According to HSE06, the (100) Fr2RbNbTe4 surface [No. 121] (18.4-Å-thick slab) has a closest atom–atom distance of 2.592 angstrom. At the vdW-DF-cx level, the Va_Pd× defect in IrPd2Te6 [No. 162] (simulation box of 27 atoms) shows a density of states N(E) averaged over approximately EF ± 0.4 eV of 0.429 states/eV per atom. According to PBEsol, ErCu2Si2 [No. 139] has an E_form of -0.6 eV per atom. At the OFR2 level, the (100) surface of MgZnO2 [P-4m2] (14.6 Å film) shows a calculated E_gap of 1.8 eV. In experiments on Mg0.5Zn0.5O (alloy), the band gap is 4.5 eV (film). According to PBEsol, Si substituting for Al (site 1 of 4) in In4Al4As5Sb3 [Cm] (12.5% Si) has a calculated E_LUMO − E_HOMO of 0.000 eV. According to HSE06, ordered Hg0.5Zn0.5Te [No. 156] has a calculated maximum gap around the Fermi energy of 0.709 eV and a calculated E_LUMO − E_HOMO of 0.709 eV. According to HSE06, the (0001) surface of Ti2Pt3Zn2 [R-3m] (19.9 Å film) has a density of states N(E) averaged over approximately EF ± 0.2 eV of 0.294 states/eV per atom. According to HSE06, a neutral S-on-Te antisite (site 2 of 2) in WMo3S4Te4 [P-6m2] (48-atom cell, from the pure elements) (remark: doubtful: it includes the strain energy of another functional's geometry) has a ΔEf of -1.2 eV. According to r²SCAN, the (110) MoCr4 surface [No. 87] (9.1-Å-thick slab) has a work function of 3.9 eV. According to RPA@r2SCAN, Al2GaPN2 [No. 5] has a mixing enthalpy with respect to Immm Al2GaP3 and Immm Al2GaN3 of 321.0 meV/atom. According to BEEF-vdW, the Bi_Po defect (next to 2 La and 4 Y) in LaY3Po4 [No. 221] (substitution level 1/16) has a density of states N(E) averaged over approximately EF ± 0.4 eV of 0.796 states/eV per atom. According to PBEsol, the Ga_Al defect (next to 3 Al and 5 Au) in Sr2Au5Al5 [No. 47] (substitution level 1/10) has a density of states N(E) averaged over approximately EF ± 0.4 eV of 0.375 states/eV per atom.